* CrRu2 (C2/m), (100) surface, 9.3 Å film: DFT-HSE06 (remark: doubtful: it includes the strain energy of another functional's geometry) surface energy 2.9 J/m2
* (100)-oriented D022 VPt₃ surface (I4/mmm, no. 139), 5.8 Å film: MACE-MPA-0 (machine-learned potential) surface energy 2.1 J/m2
* (100)-oriented Sc₃Pd₂ surface (P4/mbm, no. 127), 10.9 Å film: DFT-r2SCAN surface energy 1.5 J/m2
* (110)-oriented ordered Rb₀.₅K₀.₅Cl surface (Fm3̄m, no. 225), 10.8 Å film: PET-OMAD-S+D3(BJ) (machine-learned potential) surface energy 0.4 J/m2
* (110)-oriented MgLaSi₂ surface (I4₁/amd, no. 141), 6.0 Å film: r2SCAN+SOC (remark: doubtful: it includes the strain energy of another functional's geometry) surface energy 1.1 J/m2
* (010)-oriented ordered Cd₀.₂Zn₀.₈S₀.₆Te₀.₄ surface (Imm2, no. 44), 8.1 Å film: PET-OMAD-S+D3(BJ) (machine-learned potential) surface energy 0.6 J/m2
* CrMnAl2 (P4mm), (110) surface, 4.1 Å film: optB86b-vdW (remark: doubtful: it includes the strain energy of another functional's geometry) surface energy 2.5 J/m2
* (001)-oriented CoVO₄ surface (C2/m, no. 12), 11.8 Å film: DFT-r2SCAN surface energy 1.0 J/m2
* FePt4 (R-3m), (10-11) surface, 9.4 Å film: DFT-r2SCAN surface energy 2.0 J/m2
* (311)-oriented CaF₂ surface (Fm3̄m, no. 225), 6.5 Å film: PET-MAD-S 1.6 (machine-learned potential) surface energy 1.0 J/m2; vs experiment: CaF2 (Fm-3m): surface energy 0.45 J/m² (298 K)
* (010)-oriented MoRuGe₄ surface (P2₁/m, no. 11), 7.0 Å film: DFT-r2SCAN surface energy 1.3 J/m2
* (101̄0)-oriented La₃IrPd₂Sn₃ surface (P6̄2m, no. 189), 19.6 Å film: PET-OMat-S (machine-learned potential) surface energy 0.8 J/m2
* (112̄0)-oriented Hf₂GaN surface (R3̄m, no. 166), 6.4 Å film: DFT-HSE06 (remark: doubtful: it includes the strain energy of another functional's geometry) surface energy 2.0 J/m2
* (112̄0)-oriented V₄SnC₂Se surface (P6̄m2, no. 187), 6.2 Å film: DFT-PBEsol surface energy 2.2 J/m2
* TiMo2Al2 (P4/mbm), (100) surface, 10.1 Å film: DFT-HSE06 (remark: doubtful: it includes the strain energy of another functional's geometry) surface energy 3.0 J/m2
* Cs2K2CdP2 (R-3m), (11-20) surface, 11.5 Å film: DFT-PBEsol surface energy 0.3 J/m2